Calculated properties

1. gaseous MgMe(NH2), name: amido(methyl)magnesium: binary-encounter-Bethe (BEB) theory on G0W0 levels//ωB97X-D3(BJ) (remark: this method missed its lab check) maximum total electron ionization cross section σ_max 9.54 Å²
2. the gas-phase ligand exchange TaH3Cp2 + AlCl3 → TaH2Cp2Cl + AlHCl2: PW6B95-D3(BJ)//ωB97X-D3(BJ) (remark: not checked against measurements; the saddle lies below the separated products) enthalpy of the singlet transition state relative to the separated reactants at 298 K -9.0 kJ/mol
3. the product complex of the gas-phase protolysis HfH2Cl2 + H2 → HfH3Cl + HCl, singlet: PW6B95-D3(BJ)//ωB97X-D3(BJ) (remark: not checked against measurements) ΔH(298 K) relative to separated reactants 182.7 kJ/mol
4. SiH2CH3 adsorbed on Ni/Si-terminated NiSi(111) precovered with 0.6 iPr-dad per nm², 1.54 nm² cell, iPr-dad: 1,4-diisopropyl-1,4-diazabutadiene: optB88-vdW//rev-vdW-DF2 (remark: the same calculation in rev-vdW-DF2 missed its lab check on clean surfaces; the clean surface's cell may differ in width) shift in adsorption energy vs. the clean surface (positive if weaker) -0.04 eV
5. GaN(0001) with 3 F per 4 outermost Ga atoms, ligand transfer F* + TiCl4 → Cl* + TiFCl3, which hands Cl to a top Ga atom (originally bonded to 3 N and 3 F), 1.40 nm² cell: r2SCAN+rVV10 (remark: other bonds change too; the polar slab has an unscreened field) d(Cl–Ga) of the new bond in the product 2.59 Å
6. hexagonal lanthanum sesquioxide, zirconium incorporated on the lanthanum sublattice adjacent to a native oxygen interstitial, charge -1: r²SCAN mean Bader charge on 3 La atoms at 4.5 Å from the defect centre 2.08 e, mean Bader charge on 3 La atoms at 5.2 Å from the defect centre 2.08 e, QTAIM charge of a single La atom 5.6 Å away from the defect centre 2.06 e
7. (-111)-oriented monoclinic ZrO2 after surface hydroxylation (4.5 × 10¹⁴ OH/cm² in bridging sites), C atom (bonded to 2 H and 2 C; one of 4 alike) of intact adsorbed HexSH, coverage 0.75 per nm²: PBEsol ΔSCF on r2SCAN+rVV10 geometries (remark: its lab check passed, but had no case like this; at best metastable, as a reacted form is lower) C 1s binding energy (referenced to the vacuum level of the adsorbate-free surface, calibrated to one measured line) 289.80 eV
8. w-aluminium nitride, sodium incorporated on the aluminum sublattice, charge -1, spin 1/2, about Cs symmetry, nucleus: Al with 4 N at 1.87 to 1.91 Å, 1.91 Å from the atom with the most spin: DD-PBE0 on HSE06 geometries (remark: the isotropic part lacks core polarization) a_iso(²⁷Al) -23.8 MHz, b(²⁷Al) = (A∥ − A_iso)/2 1.05 MHz
9. monolayer ZrSSe on monolayer SnSe2, Se-Zr-S from the bottom, in the stacking halfway between AbC AcB and AbC BaC, sites lettered from the bottom, anions in capitals, strained to a common lattice: DFT-LDA (remark: not checked against measurements) relative energy ΔE (reference: AbC AcB stacking) 5.58 meV per unit cell, vertical distance between the nearest atomic planes of adjacent layers 2.984 Å, electrostatic potential difference (vacuum above minus vacuum below) 10.3 mV
10. α-Al2O3 (R-3c), La on Al's site next to Mg on Al's site, charge 0, spin 1/2, about C1 symmetry, nucleus: O with 4 Al at 1.86 to 1.99 Å, 2.74 Å from the atom with the most spin: HSE smallest-magnitude principal value of the ¹⁷O hyperfine tensor -0.08 MHz, oxygen-17 hyperfine interaction tensor eigenvalue with the middle absolute value -0.12 MHz, principal component of A(¹⁷O) with the largest absolute value -11.9 MHz, core contribution to the ¹⁷O Fermi contact term 3.06 MHz
11. interstitial O near the interface of Al2O3 on cation-terminated In0.5Ga0.5As(001), 0.7 Å into the In0.5Ga0.5As from interface 2, the lower cation-terminated (001) face of In0.5Ga0.5As against Al2O3, bonded to 1 As + 1 In at charge +2, bonded to 1 Al + 1 Ga + 1 In at charge -2: HISS (remark: one site in one model; a metastable level in HSE06; includes a wider rearrangement of the stack; the defect moves or rebonds away from this site; not converged with the cell's size; a charge may be bound only by the small cell; its depth differs with its charge; the same calculation in HSE06 missed its lab check) energy of the -1/-2 transition level relative to the valence-band edge of In0.5Ga0.5As 0.27 eV
12. reaction Ti(N(CH3)2)3Cp(g) + 1/2 Si2Cl6(g) → TiSi(s) + 4 C2H4(g) + 3 HCN(g) + 1/2 H2(g) + 3 HCl(g): ωB97M(2) with measured sublimation enthalpies and rev-vdW-DF2's formation energy of the solid (remark: the same calculation in ωB97M-V missed its lab check) enthalpy change of the reaction at 298 K 8.47 eV
13. o-hafnium(IV) oxide (Pca21), lanthanum incorporated on the hafnium sublattice adjacent to magnesium incorporated on the hafnium sublattice, in its lowest form at each charge: HSE (remark: its two charges lie on unlike sites or axes; not checked against measurements) charge-state transition level (0/-) referenced to the VBM 0.97 eV, pressure coefficient of ε(0/-1) − EV -6 meV/GPa, linear pressure coefficient of E_CBM − ε(0/-1) 15 meV/GPa
14. antiparallel bilayer of GaSe-type InS on ZrSe2 with its upper layer shifted 5/12 of the cell's long diagonal from AbC CbbC stacking, sites lettered from the bottom, anions in capitals, strained to a common lattice, AbC AccA is at 1/3: r2SCAN+rVV10 (remark: not checked against measurements) energy relative to AbC AccA stacking 10.41 meV per unit cell, vertical distance between the nearest atomic planes of adjacent layers 3.143 Å, electrostatic potential difference (vacuum above minus vacuum below) -7.9 mV
15. CH3CH2I* dissociation to CH2CH2I* + H* on CO/Ir(111) with 7.8 CO species/nm², 1.03 nm² cell: r2SCAN+rVV10//rev-vdW-DF2 (remark: not checked against measurements; the layer rearranges into a higher form than its reference, and a lower one may exist) reaction energy with each species adsorbed separately 0.44 eV
16. rock-salt MgO with 2 Ti for Mg and 4 Li for Mg in 16 formula units, lowest arrangement found, stress-free, space group C2/m, pseudocubic axes a ≤ b ≤ c, single domain at 0 K and fixed strain: GGA-PBEsol (remark: not checked against measurements; r2SCAN+rVV10 misses the rise in permittivity seen in real (Be,Mg)O films) dielectric constant along c between fields of ±1 MV/cm 16.5, P_ind along c (E = 1 MV/cm) 1.38 μC/cm², dielectric energy density at an applied field of 1 MV/cm in the c direction 0.69 J/cm³
17. bixbyite diindium trioxide, arsenic incorporated on the oxygen sublattice, net spin 1 μB at charge +4 and 0 μB at charge +3: HSE (remark: it has rearranged away from the named sites; one charge is never the lowest (negative U); such values missed their lab check) E(q = +4, Req of q = +3) − E(q = +4, Req of q = +4) 0.95 eV, S (q = +4, from the q = +3 geometry) 47, effective phonon frequency ħΩ for charge state +4 in the +4/+3 configuration coordinate diagram 17 meV, E(q = +3, Req of q = +4) − E(q = +3, Req of q = +3) 0.95 eV, S (q = +3, from the q = +4 geometry) 43, effective phonon frequency ħΩ for charge state +3 in the +4/+3 configuration coordinate diagram 18 meV
18. cubic burnt lime (Fm-3m), in tension along [110], other stresses relaxed: HSE06 on r2SCAN geometries (remark: past the first instability in r2SCAN; on a coarse k-mesh that may miss the band edges) energy gap Eg at the strain of maximum r2SCAN stress 3.54 eV
19. the second transition state in the aqueous cleavage of the Si-Si bond of Si(OH)F-Si on an edge of a ten-atom cage cut from silicon and capped with H, as on a (100) face (a cluster model of silicon) by NH2O⁻, 3 further explicit waters, etchant at 1 mol/L, associative path; at this point: Si-Si breaks: B3LYP-D4/C-PCM r(Si–Si_leaving) 2.959 Å, imaginary frequency magnitude 40 cm-1
20. short-circuited TiN(111)/Pca2_1-ZrO2(001)/TiN(111) heterostructure with each electrode terminated by its Ti plane, 8 cation planes thick, rock-salt TiN strained to fit the film, abrupt single-domain model, polarization counted from cubic fluorite, with 1 O removed for each outermost cation at its top interface, polarized toward the top interface: spin-polarized r2SCAN+rVV10 on geometries relaxed without spin (remark: not checked against measurements; the film became distorted at an interface; includes any change in the interface's reconstruction) O extraction energy from the stoichiometric interface (μO from O2 at 0 K, no correction applied) 5.53 eV per O removed
21. cubic yttrium sesquioxide (Ia-3), zinc incorporated on the yttrium sublattice, charge +2, spin 3/2, on the Y site with 6 O at a mean 2.28 Å, about C3 symmetry, nucleus: O with 1 Zn at 1.94 Å and 3 Y at 2.30 to 2.36 Å, 2.91 Å from the atom with the most spin, mean of 3 alike: DD-PBE0 on HSE06 geometries (remark: a lower, rearranged state exists; the ground state is unsure) ¹⁷O isotropic hyperfine coupling constant -2.12 MHz, axial component of the ¹⁷O hyperfine tensor, (A∥ − A_iso)/2 -2.39 MHz, e²qQ/h for ¹⁷O -3.30 MHz, local spin population from Voronoi analysis 0.045 electrons
22. polar o-Hf0.5Zr0.5O2 with 3.12% of the cations replaced by Ba and 1.56% of the O sites left vacant as compensation, (001) film at -3% biaxial strain, one quasi-random Zr16Hf15BaO63 cell, lowest unconstrained path found for polarization reversal in 32 formula units: r2SCAN+rVV10 (remark: not checked against measurements; the path passes a structure below both polar states) transition-state energy for polarization switching, relative to the initial polar state 23.5 meV per formula unit
23. RuO4* dissociation to RuO3* + O* on CO/Ru(10-15) with 8.9 CO species/nm², 1.35 nm² cell: harmonic transition-state theory on RPBE//rev-vdW-DF2 (remark: the barrier may be too high, as the path starts above the reactants' lowest state; the layer rearranges into a higher form than its reference, and a lower one may exist; the search may have missed a lower arrangement of the layer; the saddle is mainly another motion than the bond's breaking; may be too fast, as any rise to the separated fragments isn't counted) base-10 logarithm of the reaction probability per incident gas molecule at 300 °C, if not blocked by the layer -3.3
24. gaseous CoOCl2: PW6B95-D3(BJ)//ωB97X-D3(BJ) energy of the sextet relative to the quartet 23.9 kJ/mol